Task: estimate the scalar-relativistic r2SCAN result for a pair of neutral F and Na atoms in vacuum (lowest electronic state found, classical scattering by the repulsive part of the potential, Na striking F at rest, by laboratory energy) (remark: not checked against measurements).
Answer: elastic stopping cross section at 221 eV 207 eV Å², elastic stopping cross section at 663 eV 306 eV Å², elastic stopping cross section at 2210 eV 446 eV Å² and elastic stopping cross section at 6630 eV 514 eV Å²

Task: estimate the scalar-relativistic r2SCAN result for a pair of neutral Nb and Sb atoms in vacuum (lowest electronic state found, classical scattering by the repulsive part of the potential, Nb striking Sb at rest, by laboratory energy) (remark: not checked against measurements).
Answer: elastic stopping cross section at 176 eV 474 eV Å², elastic stopping cross section at 529 eV 886 eV Å², elastic stopping cross section at 1763 eV 1630 eV Å² and elastic stopping cross section at 5289 eV 2640 eV Å²

Task: estimate the scalar-relativistic r2SCAN result for a pair of neutral C and Ta atoms in vacuum (lowest electronic state found, classical scattering by the repulsive part of the potential, C striking Ta at rest, by laboratory energy) (remark: not checked against measurements).
Answer: elastic stopping cross section at 107 eV 31.9 eV Å², elastic stopping cross section at 320 eV 58.3 eV Å², elastic stopping cross section at 1066 eV 97.1 eV Å² and elastic stopping cross section at 3199 eV 136 eV Å²

Task: estimate the scalar-relativistic r2SCAN result for a pair of neutral He and Re atoms in vacuum (lowest electronic state found, classical scattering by the repulsive part of the potential, He striking Re at rest, by laboratory energy) (remark: not checked against measurements).
Answer: elastic stopping cross section at 102 eV 7.23 eV Å², elastic stopping cross section at 306 eV 11.4 eV Å², elastic stopping cross section at 1021 eV 16.5 eV Å² and elastic stopping cross section at 3064 eV 19.9 eV Å²

Task: estimate the scalar-relativistic r2SCAN result for a pair of neutral Cr and La atoms in vacuum (lowest electronic state found, classical scattering by the repulsive part of the potential, La striking Cr at rest, by laboratory energy) (remark: not checked against measurements).
Answer: elastic stopping cross section at 367 eV 608 eV Å², elastic stopping cross section at 1101 eV 1170 eV Å², elastic stopping cross section at 3671 eV 2150 eV Å² and elastic stopping cross section at 11014 eV 3420 eV Å²

Q: What does scalar-relativistic r2SCAN give for a pair of neutral Ca and Ru atoms in vacuum (lowest electronic state found, classical scattering by the repulsive part of the potential, Ru striking Ca at rest, by laboratory energy) (remark: not checked against measurements)?
A: The elastic stopping cross section at 352 eV is 534 eV Å², the elastic stopping cross section at 1057 eV is 1020 eV Å², the elastic stopping cross section at 3522 eV is 1890 eV Å² and the elastic stopping cross section at 10565 eV is 2810 eV Å².

Q: What does scalar-relativistic r2SCAN give for a pair of neutral Ti and Pb atoms in vacuum (lowest electronic state found, classical scattering by the repulsive part of the potential, Ti striking Pb at rest, by laboratory energy) (remark: not checked against measurements)?
A: The elastic stopping cross section at 123 eV is 186 eV Å², the elastic stopping cross section at 369 eV is 341 eV Å², the elastic stopping cross section at 1231 eV is 613 eV Å² and the elastic stopping cross section at 3693 eV is 979 eV Å².

Task: estimate the scalar-relativistic r2SCAN result for an isolated pair of neutral P and Lu atoms (lowest electronic state found, classical scattering by the repulsive part of the potential, Lu striking P at rest, by laboratory energy) (remark: not checked against measurements).
Answer: elastic stopping cross section at 665 eV 669 eV Å², elastic stopping cross section at 1995 eV 1240 eV Å², elastic stopping cross section at 6649 eV 2140 eV Å² and elastic stopping cross section at 19947 eV 3290 eV Å²